r2SCAN with the coupling to phonons predicts that ScTc2 [Fd-3m, cubic] has a linear specific heat coefficient at the r2SCAN level of 14.01 mJ/(mol K²).

r2SCAN with the coupling to phonons predicts that Na3BaTa4O12 [Im-3, cubic] has a linear specific heat coefficient at the r2SCAN level of 8.51 mJ/(mol K²).

r2SCAN with the coupling to phonons gives ZrNbGe [I4/mmm, tetragonal] a linear specific heat coefficient at the r2SCAN level of 4.49 mJ/(mol K²).

r2SCAN with the coupling to phonons predicts that BaAu2Ge2 [I4/mmm, tetragonal] has a linear specific heat coefficient at the r2SCAN level of 7.27 mJ/(mol K²).

r2SCAN with the coupling to phonons predicts that ZrNb2C3 [P-3m1, trigonal] has a linear specific heat coefficient at the r2SCAN level of 6.63 mJ/(mol K²).

r2SCAN with the coupling to phonons gives ZrNb7 [R-3m, rhombohedral] a linear specific heat coefficient at the r2SCAN level of 90.35 mJ/(mol K²).

r2SCAN with the coupling to phonons gives TmTa5B12 [Pmmm, orthorhombic] a linear specific heat coefficient at the r2SCAN level of 18.72 mJ/(mol K²).

r2SCAN with the coupling to phonons gives ScHf5N5 [C2/m] a linear specific heat coefficient at the r2SCAN level of 14.29 mJ/(mol K²).

r2SCAN with the coupling to phonons predicts that SrCa3Al3Si5 [P3m1, trigonal] has a linear specific heat coefficient at the r2SCAN level of 17.59 mJ/(mol K²).

r2SCAN with the coupling to phonons predicts that VMo4GeB2 [I4/mcm, tetragonal] has a linear specific heat coefficient at the r2SCAN level of 14.89 mJ/(mol K²).

r2SCAN with the coupling to phonons predicts that Na2LiMgB6C6 [P312] has a linear specific heat coefficient at the r2SCAN level of 12.71 mJ/(mol K²).

r2SCAN with the coupling to phonons gives Zr6PtPb [Pm-3, cubic] a linear specific heat coefficient at the r2SCAN level of 42.82 mJ/(mol K²).

r2SCAN with the coupling to phonons predicts that Ti3Nb2CN4 [R-3m, rhombohedral] has a linear specific heat coefficient at the r2SCAN level of 19.94 mJ/(mol K²).

r2SCAN with the coupling to phonons predicts that TiPt5Hg2 [P4/mmm] has a linear specific heat coefficient at the r2SCAN level of 3.95 mJ/(mol K²).

r2SCAN with the coupling to phonons gives ScZrN2 [R-3m, rhombohedral] a linear specific heat coefficient at the r2SCAN level of 3.46 mJ/(mol K²).

r2SCAN with the coupling to phonons predicts that Zr6PbTe [Pm-3] has a linear specific heat coefficient at the r2SCAN level of 59.40 mJ/(mol K²).

r2SCAN with the coupling to phonons predicts that HfTi2TaN4 [P-3m1, trigonal] has a linear specific heat coefficient at the r2SCAN level of 7.71 mJ/(mol K²).

r2SCAN with the coupling to phonons predicts that Nb2RuB2 [P4/mnc, tetragonal] has a linear specific heat coefficient at the r2SCAN level of 9.38 mJ/(mol K²).

r2SCAN with the coupling to phonons predicts that Ti4N3 [I4/mmm] has a linear specific heat coefficient at the r2SCAN level of 14.13 mJ/(mol K²).

r2SCAN with the coupling to phonons gives PdAu4Be5 [P4/mmm, tetragonal] a linear specific heat coefficient at the r2SCAN level of 10.18 mJ/(mol K²).

r2SCAN with the coupling to phonons predicts that Hf2Be2C3 [R-3m] has a linear specific heat coefficient at the r2SCAN level of 1.62 mJ/(mol K²).

r2SCAN with the coupling to phonons predicts that Zr6N5 [C2/m] has a linear specific heat coefficient at the r2SCAN level of 14.90 mJ/(mol K²).

r2SCAN with the coupling to phonons gives Ti7N6 [R-3] a linear specific heat coefficient at the r2SCAN level of 14.53 mJ/(mol K²).

r2SCAN with the coupling to phonons predicts that ErTi2Pt9 [P4/mmm] has a linear specific heat coefficient at the r2SCAN level of 9.61 mJ/(mol K²).

r2SCAN with the coupling to phonons predicts that HfTi3TaN5 [Cm, monoclinic] has a linear specific heat coefficient at the r2SCAN level of 15.86 mJ/(mol K²).

r2SCAN with the coupling to phonons predicts that Ni3H2Se [P4/nmm, tetragonal] has a linear specific heat coefficient at the r2SCAN level of 14.17 mJ/(mol K²).

r2SCAN with the coupling to phonons gives Ti3MoC3 [Cmcm, orthorhombic] a linear specific heat coefficient at the r2SCAN level of 6.12 mJ/(mol K²).

r2SCAN with the coupling to phonons predicts that Li6SrCa6 [Immm, orthorhombic] has a linear specific heat coefficient at the r2SCAN level of 27.16 mJ/(mol K²).

r2SCAN with the coupling to phonons gives Mg2AgB3 [Cmcm, orthorhombic] a linear specific heat coefficient at the r2SCAN level of 4.89 mJ/(mol K²).

r2SCAN with the coupling to phonons predicts that Zr2Nb5Pb [P4/mmm, tetragonal] has a linear specific heat coefficient at the r2SCAN level of 37.00 mJ/(mol K²).

r2SCAN with the coupling to phonons predicts that InSnBi2 [P-4m2, tetragonal] has a linear specific heat coefficient at the r2SCAN level of 3.53 mJ/(mol K²).

r2SCAN with the coupling to phonons predicts that BaAl2Ge2 [I4/mmm, tetragonal] has a linear specific heat coefficient at the r2SCAN level of 3.21 mJ/(mol K²).